crystal & space group & case & functional & result \\
\hline
Ge1 Si13 & Cm & -1.6% uniaxial strain along [010] & r2SCAN & hole mass (harmonic mean over directions) 0.217 m_e; energy relative to the unstrained cell 2.902 meV/atom; uniaxial stress, positive in tension -2.871 GPa \\
Br6 Cs2 Np1 & Fm-3m & - & PBEsol+SOC & theoretical band gap 0.38 eV \\